crystal	system	functional	remark	minimum Co–Si bond length [Å]	longest Co-Si bond distance [Å]	length of the Co-O bond to the adsorbed species [Å]	length of the Co-Mo bond to the adsorbed species [Å]
clean Si-Co-Si trilayer-terminated CoSi2(111)	surface Co atom (bonded to 6 Si, and to O and Mo of the adsorbate; 0.5 Å below the adsorbate-free surface's top heavy atom; one of 2 alike) beside intact adsorbed MoO2Cl2, θ = 0.91 nm⁻²	r2SCAN+rVV10	partly dissociated, with a bond stretched by over 18%	2.32	2.40	1.98	2.64